Calculated properties

Formula	Case	Theory	Remark	Result
the reaction Si3H8* → SiH3SiH2SiH2* + H* on Si-terminated PtSi(011) (axes b < a < c) precovered with 15.8 Si per nm²	1.58 nm² cell	rev-vdW-DF2	this method missed its lab check on clean surfaces' barriers; the search may have missed a lower arrangement of the layer; the clean surface was searched harder than the layer	energy of the transition state less that on the clean surface, both relative to the gas 0.35 eV
surface formed by adsorbing 1.1 HCl per nm² on hydroxylated MgO(111) with 13.1 bridging OH groups per nm²	removal of one surface atom as H2O(g), 0.92 nm² cell	HSE06//r²SCAN+rVV10	not checked against measurements; an upper bound	removal energy (at the easiest site found, with any ligands taken from the surface) 0.51 eV